## monoclinic AuZn2InSb8 in P21, monoclinic
DFT (r2SCAN) results
magnetic moment: 0.00 μB per atom